Computed values

Crystal; Space group; System; Theory; Result
Mo₆PbS₈ Chevrel phase; -; +2.4% (0001) biaxial strain, out-of-plane dimension fixed; DFT (PBEsol); "mean distance to the nearest neighbour 2.432 Å; shortest distance from Mo to its first shell of neighbours 2.381 Å; longest distance from Mo to its first shell of neighbours 2.727 Å"
distrontium copper trioxide; #71; +1.5% (001) biaxial strain, out-of-plane dimension fixed; DFT (PBEsol); "mean distance to the nearest neighbour 2.127 Å; shortest distance from Sr to its first shell of neighbours 2.494 Å; longest distance from Sr to its first shell of neighbours 2.666 Å"
Ti2NbN3; C2/m; -3% biaxial strain in the (001) plane, other dimensions held; DFT (PBEsol); "mean distance to the nearest neighbour 2.067 Å; shortest distance from Ti to its first shell of neighbours 2.044 Å; longest distance from Ti to its first shell of neighbours 2.095 Å"
CsY2CAs; P4mm; +1% biaxial strain in the (001) plane, other dimensions held; DFT (PBE); "mean distance to the nearest neighbour 2.759 Å; shortest distance from Cs to its first shell of neighbours 3.467 Å; longest distance from Cs to its first shell of neighbours 3.467 Å"
OSeW; #187; -4.5% axial strain along [0001] at fixed cross-section; rev-vdW-DF2; "mean distance to the nearest neighbour 2.309 Å; shortest distance from W to its first shell of neighbours 2.116 Å; longest distance from W to its first shell of neighbours 2.503 Å"
Hf₂S₅Se₃Zr₂; -; two-dimensional (2D) nanosheet, under an in-plane biaxial strain of +1.5%; DFT (PBE); "mean distance to the nearest neighbour 2.599 Å; height between the outermost atoms 3.211 Å; shortest distance from Hf to its first shell of neighbours 2.558 Å; longest distance from Hf to its first shell of neighbours 2.707 Å"
cadmium indium oxide; #227; constrained to the MnIn₂O₄ lattice; DFT (PBEsol); "mean distance to the nearest neighbour 2.139 Å; mean distance from the Cd site to its 4 nearest neighbours 2.137 Å"
CoNiSi₄; #166; constrained to the RuCoSi₄ lattice; DFT (PBE); "mean distance to the nearest neighbour 2.374 Å; mean distance from the Ni site to its 8 nearest neighbours 2.427 Å"